When an O atom (bonded to 2 In, 1 Ga and 1 Zn; 3.47 Å from the defect) at interstitial H (charge +1; as a hydroxyl; nearest metals Ga at 2.3 Å, In at 2.7 Å, In at 2.8 Å, Ga at 2.8 Å and In at 3.0 Å) in amorphous InGaZnO4 is calculated with r2SCAN meta-GGA (remark: such values missed their lab check; a learned potential made the glass), the quadrupole coupling C_Q of ¹⁷O is -1.90 MHz and the field-gradient asymmetry η is 0.37.